First-principles data

Task: estimate the r²SCAN+rVV10 result for tetragonal Cd5Te4S [I-4].
Answer: shear modulus 14 GPa and Young's modulus 38 GPa

Q: What does r²SCAN+rVV10 give for monoclinic AgIn2AsS2 [Cc]?
A: The shear modulus is 18 GPa and the Young's modulus is 49 GPa.

Q: What does DFT-r2SCAN give for Hg15Cd16OsO16Se16 [P1]?
A: The shear modulus is 13 GPa and the Young's modulus is 36 GPa.

Task: estimate the DFT-r2SCAN result for tetragonal Zr3Te2 [I4/mmm].
Answer: shear modulus 29 GPa and Young's modulus 69 GPa

Q: What does DFT-r2SCAN give for hexagonal LaNi2Rh3 [P6/mmm]?
A: The shear modulus is 73 GPa and the Young's modulus is 192 GPa.

Task: estimate the r²SCAN+rVV10 result for tetragonal Ca2LaGeN [P4/mmm].
Answer: shear modulus 56 GPa and Young's modulus 134 GPa

Task: estimate the r²SCAN+U result for clinopyroxene CaNiGe2O6.
Answer: shear modulus 55 GPa and Young's modulus 143 GPa

Task: estimate the DFT-r2SCAN result for monoclinic Co5Pt7 [Cm].
Answer: shear modulus 86 GPa and Young's modulus 229 GPa

Task: estimate the DFT-r2SCAN result for Mn2Au5 [C2/m].
Answer: shear modulus 39 GPa and Young's modulus 107 GPa

Q: What does DFT-r2SCAN give for hexagonal Zr3Cu4Si2 [P-62m]?
A: The shear modulus is 84 GPa and the Young's modulus is 212 GPa.

Q: What does DFT-r2SCAN give for orthorhombic Mn8Ge [Fmmm]?
A: The shear modulus is 36 GPa and the Young's modulus is 94 GPa.

Q: What does DFT-PBEsol give for rhombohedral Ta6W [R-3]?
A: The shear modulus is 75 GPa and the Young's modulus is 203 GPa.

Task: estimate the DFT-r2SCAN result for tetragonal BaFe2Si2 [I4/mmm].
Answer: shear modulus 42 GPa and Young's modulus 99 GPa

Q: What does DFT-r2SCAN give for tetragonal PtCuIn4 [P4/mmm]?
A: The shear modulus is 34 GPa and the Young's modulus is 90 GPa.

Task: estimate the DFT-r2SCAN result for orthorhombic Ta3S2 [Aem2].
Answer: shear modulus 76 GPa and Young's modulus 191 GPa

Q: What does r²SCAN+rVV10 give for triclinic TaVReS6 [P1]?
A: The shear modulus is 37 GPa and the Young's modulus is 92 GPa.

Task: estimate the r²SCAN+U result for trigonal CrThSbO6 [P-31c].
Answer: shear modulus 72 GPa and Young's modulus 192 GPa

Task: estimate the DFT-r2SCAN result for cubic VFe14Ge [Pm-3m].
Answer: shear modulus 76 GPa and Young's modulus 198 GPa

Task: estimate the DFT-r2SCAN result for LaIrSi3 [I4mm].
Answer: shear modulus 73 GPa and Young's modulus 184 GPa

Q: What does DFT-r2SCAN give for cubic Co16Si15As [Fm-3m]?
A: The shear modulus is 88 GPa and the Young's modulus is 234 GPa.

Q: What does r²SCAN+D4 give for monoclinic CdC4N2H14Br4 [P21/c]?
A: The shear modulus is 8 GPa and the Young's modulus is 21 GPa.

Q: What does DFT-r2SCAN give for hexagonal Ni3Zn [P63/mmc]?
A: The shear modulus is 72 GPa and the Young's modulus is 192 GPa.

Task: estimate the DFT-r2SCAN result for rhombohedral Lu2Zn17 [R-3m].
Answer: shear modulus 62 GPa and Young's modulus 153 GPa

Task: estimate the DFT-r2SCAN result for monoclinic Nb8W2Mo [C2/m].
Answer: shear modulus 41 GPa and Young's modulus 116 GPa